At the r2SCAN+rVV10 level, indium(101) [I4/mmm] covered by PtSb(10-10) [P6_3/mmc] shows a work of interfacial separation of 1.22 J/m2, a shortest interfacial contact distance of 2.69 Å and a work function difference (PtSb minus In) of 0.73 eV. According to r2SCAN+rVV10, copper tantalum telluride (100) [P-43m] covered by tantalum nitride (10-10) [P-6m2] has a shortest interfacial contact distance of 1.89 Å and an interface dipole of 0.87 eV.